Task: estimate the PBEsol result for tetragonal PbSiGe2 (P-4m2) (uniaxially strained by +1.2% along [100]).
Answer: total energy per atom referenced to zero strain 0.852 meV/atom and σ (uniaxial, tension positive) 0.850 GPa

Task: estimate the PBE+D3(BJ) result for hexagonal BaAlGe (P-6m2) (+1.5% equibiaxial strain in (0001)).
Answer: DOS within ~0.2 eV of EF 0.542 states/eV per atom, Fermi velocity averaged over the Fermi surface 4.589 10⁵ m/s, total energy per atom referenced to zero strain 4.543 meV/atom and mean biaxial stress (tension positive) 1.686 GPa

Task: estimate the LDA result for rhombohedral Pb2ZrSnO6 (R3m) (uniaxially strained by -2.25% along [0001]).
Answer: calculated band gap Eg 2.81 eV

Q: What does PET-OMAD-S (machine-learned potential) give for monoclinic In3Al2P4Sb (Cm)?
A: The heat of formation is -0.26 eV/atom.

Q: What does PBEsol give for rock-salt zirconium monocarbide?
A: The DOS within ~0.2 eV of EF is 0.153 states/eV per atom and the Fermi velocity averaged over the Fermi surface is 5.637 10⁵ m/s.

Q: What does LDA give for NbMoTe4 (Cm) (remark: doubtful: it includes the strain energy of another functional's geometry)?
A: The heat of formation is -0.36 eV/atom.

Q: What does PBE+U give for monoclinic Li3CuV4O12 (C2)?
A: The cell parameter a is 11.19 Å, the cell parameter along the b axis is 11.89 Å, the c is 5.700 Å and the lattice angle β of the conventional cell is 120.4 deg.

Task: estimate the LDA result for rhombohedral YScIn2N4 (R-3m).
Answer: mean atomic volume 12.4 Å^3/atom

Task: estimate the PBE result for hexagonal TiV2AlC2 (P6_3/mmc).
Answer: cell parameter a 2.967 Å and c 18.09 Å

Task: estimate the PBE+D4 result for monoclinic MgH4ZnO4 (P2/m).
Answer: heat of formation -1.46 eV/atom

Task: estimate the PBEsol result for HfZr2N3 (P-3m1).
Answer: DOS within ~0.4 eV of EF 0.298 states/eV per atom

Q: What does PBE give for tetragonal Na3NbO8 (I-42m)?
A: The D_calc is 3.074 g/cc, the average distance from each atom to its closest neighbor is 1.764 Å, the cell parameter a is 6.214 Å and the average Na-site bond length (first coordination sphere) is 2.761 Å.